Simulation summary

Crystal, Space group, Functional, Hole Fröhlich coupling constant, Fröhlich α for electrons
rhombohedral BiInSe3, "R3m, No. 160", r2SCAN, 1.3, 0.63